According to CCSD(T)//ωB97X-D3(BJ), the gas-phase dissociative electron attachment e⁻ + TeEtCl → TeCl⁻ + C2H5 (remark: not checked against measurements) has a thermochemical threshold energy at 0 K of -0.14 eV.